{"formula": "rhombohedral Ge3Si", "sg": "R3m", "case": "(11-20) face, H-capped slab of thickness 6.0 Å", "xc": "LDA", "CBM depth below vacuum [eV]": 3.45}
{"formula": "C54 TiSi2", "sg": "Fddd", "case": "(010) surface, 8.2 Å film", "xc": "LDA", "near-Fermi-level density of states (DOS, window half-width ≈ 0.2 eV) [states/eV per atom]": 0.527}
{"formula": "MnTiAsSb", "sg": "P3m1", "xc": "MACE-MPA-0 (machine-learned potential)", "elastic constant C44 [GPa]": 83.78, "Poisson's ratio (Hill)": 0.211, "longitudinal wave velocity of the polycrystalline aggregate [km s⁻¹]": 4.468, "isotropic aggregate V_S [km s⁻¹]": 2.705, "Debye characteristic temperature from elastic data [K]": 334.1}
{"formula": "rhombohedral As2BIn", "sg": "R3m", "case": "(11-20) face, 7.6 Å thick film", "xc": "PBEsol", "mean nearest-neighbor separation [Å]": 2.192, "slab thickness between the outermost nuclei [Å]": 6.867, "minimum nearest-neighbour distance [Å]": 2.032}
{"formula": "L10 AuCu", "sg": "P4/mmm", "case": "(110) surface, 12.1 Å film", "xc": "WC", "remark": "doubtful", "near-Fermi-level density of states (DOS, window half-width ≈ 0.2 eV) [states/eV per atom]": 0.258}
{"formula": "Mg3Au", "sg": "P63/mmc", "case": "(0001) surface, 8.5 Å film", "xc": "PBEsol", "near-Fermi-level density of states (DOS, window half-width ≈ 0.2 eV) [states/eV per atom]": 0.392}
{"formula": "Al2SeS", "sg": "P-3m1", "xc": "PET-OMAD-S+D3(BJ) (machine-learned potential)", "average volume per atom [Å³/atom]": 21.9}
{"formula": "monoclinic CHf6N5", "sg": "P2/m", "case": "hafnium-site antimony (SbHf) (site 2 of 4), 8.33% Sb-doped", "xc": "PBEsol", "near-Fermi-level density of states (DOS, window half-width ≈ 0.4 eV) [states/eV per atom]": 0.267}